{"compound": "NH2 adsorbed on Mo(110) precovered with 1.7 acac per nm²", "system": "1.75 nm² cell, acac: acetylacetonate", "method": "rev-vdW-DF2", "remark": "the search may have missed a lower arrangement of the layer", "shortest interfacial N–Mo bond, adsorbate N to surface Mo [angstrom]": 2.17, "d_max(N-H) within the adsorbate [angstrom]": 1.03}